Simulation summary

gaseous TeMe(OSiMe3)
functional: PBE0-D3(BJ)
Te-C distance (centre to ligand): 2.125 Å
Te-O distance (centre to ligand): 1.957 Å
intrinsic atomic orbital charge on the central Te: 0.59 e
Bader charge on the central Te: 0.79 e

gaseous Te(vinyl)2⁺, doublet, cation of: divinyltellurium
functional: ωB97X-D3(BJ)
Te-C distance (center to ligand): 2.044 Å
C-Te-C angle: 98 degrees

gaseous Te(vinyl)2, name: divinyltellurium
functional: ωB97X-D3(BJ)
Te-C distance (center to ligand): 2.087 Å
C-Te-C angle: 95 degrees

gaseous Te(tBu)Cl
functional: PBE0-D3(BJ)
Te-C distance (centre to ligand): 2.180 Å
Te-Cl distance (centre to ligand): 2.341 Å
intrinsic atomic orbital charge on the central Te: 0.38 e
Bader charge on the central Te: 0.58 e

gaseous Te(CF3)Cl, name: chloro(trifluoromethyl)tellurium
functional: ωB97X-D3(BJ)
Te-C distance: 2.159 Å
Te-Cl distance: 2.309 Å
C-Te-Cl angle: 94 degrees

gaseous TeMe(OtBu)
functional: PBE0-D3(BJ)
Te-C distance (centre to ligand): 2.128 Å
Te-O distance (centre to ligand): 1.962 Å
intrinsic atomic orbital charge on the central Te: 0.57 e
Bader charge on the central Te: 0.78 e

gaseous Te(tBu)2⁺, doublet, cation of: bis(tert-butyl)tellurium
functional: ωB97X-D3(BJ)
Te-C distance (center to ligand): 2.162 Å
C-Te-C angle: 108 degrees

gaseous TeMe(SMe)⁻, doublet, anion of: (methanethiolato)(methyl)tellurium
functional: ωB97X-D3(BJ)
Te-C distance (center to ligand): 2.145 Å
Te-S distance: 2.892 Å
C-Te-S angle: 82 degrees

gaseous Te(CF3)2, name: bis(trifluoromethyl)tellurium
functional: ωB97X-D3(BJ)
Te-C distance (center to ligand): 2.160 Å
C-Te-C angle: 93 degrees

gaseous Te(iPr), name: isopropyltellurium
functional: ωB97X-D3(BJ)
remark: a structure keeps a stray imaginary mode
Te-C distance (center to ligand): 2.147 Å

gaseous Te(iPr)Cl⁺, doublet, cation of: chloro(isopropyl)tellurium
functional: ωB97X-D3(BJ)
Te-C distance (center to ligand): 2.137 Å
Te-Cl distance: 2.246 Å
C-Te-Cl angle: 97 degrees

gaseous TeMe(OiPr)
functional: PBE0-D3(BJ)
Te-C distance (centre to ligand): 2.128 Å
Te-O distance (centre to ligand): 1.959 Å
intrinsic atomic orbital charge on the central Te: 0.57 e
Bader charge on the central Te: 0.78 e